Calculated properties

compound	symmetry	case	theory	remark	result
InGa2N3	I-4m2, No. 119	+3% strain along [001], no Poisson relaxation	MACE-MPA-0 (machine-learned potential)	-	strain energy per atom 7.199 meV/atom; uniaxial stress (tension positive) 5.853 GPa
Cs2SrCdCl6	Fm-3m	+0.8% biaxial strain in the (110) plane	r²SCAN+D4	-	strain energy per atom 0.600 meV/atom; average of the two in-plane principal stresses (tension taken as positive) 0.371 GPa
Na2CuAs	Cmcm	+1% uniaxial strain along [001]	SevenNet-l3i5 (machine-learned potential)	-	strain energy per atom 0.232 meV/atom; uniaxial stress (tension positive) 0.346 GPa
Cu2ZnSnSe4	I-42m	-2.4% uniaxial strain along [110], other dimensions held	PET-OMAD-S (machine-learned potential)	-	strain energy per atom 4.231 meV/atom; uniaxial stress (tension positive) -2.548 GPa
InAl4AsSb4	R3m, No. 160	uniaxially strained by -0.75% along [11-20]	r2SCAN meta-GGA	-	strain energy per atom 0.424 meV/atom; uniaxial stress (tension positive) -0.625 GPa
Ca4OS3	Pmn2_1, No. 31	shear strain of +1.2% between the [100] and [010] directions	BEEF-vdW	-	strain energy per atom 0.047 meV/atom; shear component of the stress tensor 0.049 GPa
SrMg3SnN4	Cm	+0.75% biaxial strain in the (001) plane	rMS-RPBEl	-	strain energy per atom 0.617 meV/atom; average of the two in-plane principal stresses (tension taken as positive) 1.130 GPa
HgGa4P4Se	R3m, No. 160	(0001) biaxial strain, ε = -0.75%	PET-MAD-S 1.6 (machine-learned potential)	-	strain energy per atom 1.214 meV/atom; average of the two in-plane principal stresses (tension taken as positive) -1.199 GPa
L12 Ag3In	-	uniaxially strained by +0.5% along [111]	HSE06 hybrid DFT	doubtful: the k-mesh, or the interpolation on it, may be too coarse	strain energy per atom 0.186 meV/atom; uniaxial stress (tension positive) 0.621 GPa
ordered Mg0.2Cd0.8O	I4/m, No. 87	(100) biaxial strain, ε = -2%	r2SCAN meta-GGA	doubtful: two programs disagree under PBEsol	strain energy per atom 7.356 meV/atom
PtNi5	P-6m2, No. 187	(0001) biaxial strain, ε = -0.75%	HSE06 hybrid DFT	doubtful: the run may have ended in a false, metastable or unconverged electronic or spin state	strain energy per atom 75.74 meV/atom
ordered Zr0.5Ti0.5Zn2	F-43m, No. 216	(001) biaxial strain, ε = +1.5%	PET-OMat-S (machine-learned potential)	-	strain energy per atom 4.185 meV/atom; average of the two in-plane principal stresses (tension taken as positive) 2.705 GPa
ordered Si0.5Ge0.25Sn0.25	P3m1, No. 156	(10-10) biaxial strain, ε = -1%	GFN1-xTB (tight binding)	-	strain energy per atom 2.098 meV/atom; average of the two in-plane principal stresses (tension taken as positive) -1.358 GPa
9R perovskite barium metasilicate	-	uniaxially strained by -3% along [1-100]	DFT (PBEsol)	-	strain energy per atom 8.209 meV/atom; uniaxial stress (tension positive) -7.620 GPa
CsPbTlCl6	P312, No. 149	+2% biaxial strain parallel to (11-20), zero out-of-plane strain	DFT (PBEsol)	-	strain energy per atom 2.206 meV/atom; average of the two in-plane principal stresses (tension taken as positive) 0.454 GPa
Ca2PF	Pmmn	+3% biaxial strain in the (001) plane, other dimensions held	r²SCAN+D3(BJ)	-	strain energy per atom 16.58 meV/atom; average of the two in-plane principal stresses (tension taken as positive) 3.967 GPa
Ga4BAs5	I-4m2, No. 119	uniaxially strained by -1% along [100]	r²SCAN+D4	-	strain energy per atom 0.918 meV/atom; uniaxial stress (tension positive) -1.444 GPa
KSrRhF6	P312, No. 149	+1.5% biaxial strain parallel to (11-20), zero out-of-plane strain	DFT (PBEsol)	-	strain energy per atom 2.553 meV/atom; average of the two in-plane principal stresses (tension taken as positive) 1.613 GPa
ordered Al0.5In0.5N	P-4m2, No. 115	+3% strain along [100], no Poisson relaxation	DFT (PBEsol)	-	strain energy per atom 10.18 meV/atom; uniaxial stress (tension positive) 8.499 GPa
In3Al2PSb4	R3m	+1% biaxial strain in the (0001) plane	PET-OMat-S (machine-learned potential)	-	strain energy per atom 1.791 meV/atom; average of the two in-plane principal stresses (tension taken as positive) 0.895 GPa
Pb4SSe2Te	R3m, No. 160	(11-20) biaxial strain, ε = -1.5%	r2SCAN meta-GGA	-	strain energy per atom 4.102 meV/atom; average of the two in-plane principal stresses (tension taken as positive) -1.499 GPa
Hf5TiS6	P-62m, No. 189	+2% biaxial strain parallel to (0001), zero out-of-plane strain	PET-OMAD-S (machine-learned potential)	-	strain energy per atom 13.30 meV/atom; average of the two in-plane principal stresses (tension taken as positive) 6.228 GPa
tungstenite (tungsten disulfide)	P6_3/mmc, No. 194	(0001) biaxial strain, ε = +1.5%	r²SCAN+D3(BJ)	-	strain energy per atom 7.522 meV/atom; average of the two in-plane principal stresses (tension taken as positive) 4.461 GPa
Ta2CrFe	Fm-3m, No. 225	+3% biaxial strain parallel to (001), zero out-of-plane strain	PET-OMat-S (machine-learned potential)	-	strain energy per atom 39.72 meV/atom; average of the two in-plane principal stresses (tension taken as positive) 13.67 GPa